Σ5 (210)[001] symmetric tilt GB in CsCl-type NiAl with Ti on Al sites, solute coverage 1.36 atoms/nm² by PBEsol (remark: not checked against measurements) -> segregation energy at the most favorable site relative to the corresponding bulk NiAl site, negative if segregating -0.56 eV